DFT (r2SCAN) gives Ni₂PrSn₂ [I4/mmm, tetragonal] an ε2^inter(3 eV) of 11 and an ε2^inter(5 eV) of 11.

DFT (r2SCAN) gives In₂MgSr [Pnma, orthorhombic] a plasma frequency of 2.52 eV, a √⟨v_F²⟩ of 4.57 ×10⁵ m/s, an electrical resistivity times electron MFP of 39.0 ×10⁻¹⁶ Ω m², a lowest plasma frequency ωp of 2.16 eV, a maximum Drude plasma frequency of 2.70 eV and a ρ0λ along the best axis of 35.5 ×10⁻¹⁶ Ω m².